Calculated properties

Sn (C2/m)
functional: DFT (PBE)
calculated band-gap energy: 0.00 eV
experimental value: Sn (α): band gap 0.0 eV (0 K, direct)

Tl₂Hf₃Se₄Br₆ (R3̄)
functional: HSE06 hybrid DFT
calculated band-gap energy: 1.24 eV

Hf₅Be₂P (I4/mcm)
functional: r2SCAN meta-GGA
calculated band-gap energy: 0.00 eV

RbCu₂Br₃ (Cmcm)
functional: HSE06 hybrid DFT
calculated band-gap energy: 3.40 eV

sodium tetrathioarsenate (P4̄2₁c)
functional: HSE06 hybrid DFT
calculated band-gap energy: 2.70 eV

RbAlSiS₄ (I4̄)
functional: DD-RSH-CAM with spin-orbit coupling
calculated band-gap energy: 6.12 eV

LaMnSiN₃ (Cm)
functional: HSE06 hybrid DFT
calculated band-gap energy: 2.40 eV

KCuF₄ (I4/mcm)
functional: r2SCAN meta-GGA
calculated band-gap energy: 1.96 eV